| crystal | system | method | surface energy γ [J/m2] | experiment |
|---|---|---|---|---|
| hexagonal close-packed platinum | (11-20)-oriented surface, film 9.7 angstroms in thickness | PET-OMat-S (machine-learned potential) | 1.64 | Pt (Fm-3m): mean surface energy 2.28 J/m² (at the melting point) |